First-principles data

Q: What does r2SCAN+rVV10 give for In5NaBr6 in C2/m, no. 12?
A: The average net Bader charge per Na atom is 0.87 e, the average net Bader charge per In atom is 0.69 e and the average net Bader charge per Br atom is -0.72 e.

Q: What does r2SCAN+rVV10 give for Ac2CeK3Se6 in C2/m, no. 12?
A: The average net Bader charge per K atom is 0.80 e, the average net Bader charge per Ce atom is 1.83 e, the average net Bader charge per Ac atom is 2.00 e and the average net Bader charge per Se atom is -1.37 e.

Task: estimate the r²SCAN result for AgH2As3O9 in P-1.
Answer: average net Bader charge per Ag atom 0.79 e, average net Bader charge per H atom 0.66 e, average net Bader charge per As atom 2.86 e and average net Bader charge per O atom -1.19 e

Task: estimate the r²SCAN result for NaEuMo2O8 in I-4.
Answer: average net Bader charge per Na atom 0.90 e, average net Bader charge per Eu atom 2.22 e, average net Bader charge per Mo atom 2.76 e and average net Bader charge per O atom -1.08 e

Task: estimate the r²SCAN result for RhSrO3 in I4/mcm, no. 140.
Answer: average net Bader charge per Sr atom 1.63 e, average net Bader charge per Rh atom 1.62 e and average net Bader charge per O atom -1.08 e

Q: What does r²SCAN give for Zn2NiY8 in C2/m, no. 12?
A: The average net Bader charge per Y atom is 1.01 e, the average net Bader charge per Ni atom is -3.03 e and the average net Bader charge per Zn atom is -2.53 e.

Q: What does r²SCAN give for CaAsN in P21/m?
A: The average net Bader charge per Ca atom is 1.49 e, the average net Bader charge per As atom is 0.18 e and the average net Bader charge per N atom is -1.67 e.

Task: estimate the r²SCAN result for ScRh3O6 in Cmmm.
Answer: average net Bader charge per Sc atom 2.13 e, average net Bader charge per Rh atom 1.36 e and average net Bader charge per O atom -1.03 e

Task: estimate the r²SCAN result for Tl9Pd13 in P-3m1, no. 164.
Answer: average net Bader charge per Pd atom -0.23 e and average net Bader charge per Tl atom 0.33 e

Task: estimate the r²SCAN result for AlAg2Ca6 in Fmmm, no. 69.
Answer: average net Bader charge per Ca atom 1.17 e, average net Bader charge per Ag atom -2.36 e and average net Bader charge per Al atom -2.26 e

Q: What does r²SCAN give for HfTmF7 in P21, no. 4?
A: The average net Bader charge per Tm atom is 2.42 e, the average net Bader charge per Hf atom is 2.94 e and the average net Bader charge per F atom is -0.77 e.

Task: estimate the r²SCAN result for Al6Rh5Ru in Immm, no. 71.
Answer: average net Bader charge per Ru atom -2.31 e, average net Bader charge per Rh atom -2.06 e and average net Bader charge per Al atom 2.10 e